rev-vdW-DF2 predicts that c-C(CH₃)CH₂CH₂CH₂CH/Ir(211) has a shortest bond from adsorbate C to surface Ir of 2.15 Å, a shortest bond from adsorbate H to surface Ir of 1.93 Å, a longest C-C bond length within the adsorbate of 1.54 Å and a C-H bond length within the adsorbate of 1.17 Å.